Calculated properties

trigonal ordered Ba2AgAsSe0.5S0.5 (P-3m1) by r2SCAN+rVV10 → net magnetization 0.00 μB per atom
monoclinic ordered Hf1.5Zr1.5O5Se (P21/c) by r2SCAN+rVV10 → net magnetization 0.00 μB per atom
orthorhombic TaHfP2 (Pmmn) by r²SCAN → net magnetization 0.00 μB per atom
tetragonal Ca2Cs3F7 (I4/mmm) by r²SCAN → net magnetization 0.00 μB per atom
cubic Li6O2Te (Fd-3m) by r²SCAN → net magnetization 0.00 μB per atom
rhombohedral InSbO3 (R-3) by vdW-DF3-opt2 → net magnetization 0.00 μB per atom
Sc2PdSn (Fm-3m) by GGA-PBEsol → net magnetization 0.00 μB per atom
cubic Ba2TlSbO6 (Fm-3m) by r²SCAN → net magnetization 0.00 μB per atom
triclinic Nd6C5O6 (P-1) by r²SCAN (remark: 4f moments left out) → net magnetization 0.00 μB per atom
tetragonal MgCaTe2 (I41/amd) by r2SCAN+rVV10 → net magnetization 0.00 μB per atom
perovskite MoSrO3 (Pm-3m) by r²SCAN → net magnetization 0.00 μB per atom
rhombohedral Zn2Ca6As2Se5 (R-3m) by r2SCAN+rVV10 → net magnetization 0.00 μB per atom
CaV2O6 (I4/mmm) by r2SCAN+rVV10 → net magnetization 0.00 μB per atom
monoclinic ordered OsGe0.25Si1.75 (Cc) by r²SCAN → net magnetization 0.00 μB per atom
trigonal Pb2HfSc2N2 (P-3m1) by r2SCANh → net magnetization 0.00 μB per atom
orthorhombic Ti5K2O10 (Cmcm) by SCAN (remark: the magnetic order is undecided) → net magnetization 0.12 μB per atom
rhombohedral MoTeO6 (R-3) by r²SCAN → net magnetization 0.00 μB per atom
tetragonal Bi31GdO16Se31S (P4mm) by r2SCAN+rVV10 (remark: the magnetic order is undecided) → net magnetization 0.09 μB per atom
Na3Sr2LuW4Re2O24 (I-4) by HSE → net magnetization 0.00 μB per atom
TlYTe2 (R-3m) by r2SCAN+rVV10 → net magnetization 0.00 μB per atom
triclinic MoSnO4F2 (P-1) by r2SCAN+rVV10 → net magnetization 0.00 μB per atom
triclinic ReW7AgSr23O48 (P-1) by r2SCANh → net magnetization 0.00 μB per atom
hexagonal Ru2SrBa2KO9 (P63/mmc) by r²SCAN → net magnetization 0.00 μB per atom
cubic GdNaCs2H6 (Fm-3m) by r²SCAN (remark: the magnetic order is undecided) → net magnetization 0.00 μB per atom